Calculated properties

| Crystal | Symmetry | Case | Functional | Remark | CQ(⁸⁷Sr) [MHz] | Spin density integrated over the atom's Voronoi cell [electrons] |
|---|---|---|---|---|---|---|
| monoclinic HfO2 | P21/c | S on O's site next to Sr on Hf's site, charge -1, spin 1/2, on the O site with 3 Hf at a mean 2.08 Å, about C1 symmetry, nucleus: Sr with 6 O at 2.27 to 2.47 Å and 1 S at 2.92 Å, part of the defect, 2.92 Å from the atom with the most spin | DD-PBE0 on HSE06 geometries | this charge is never the stable one | 67.6 | 0.019 |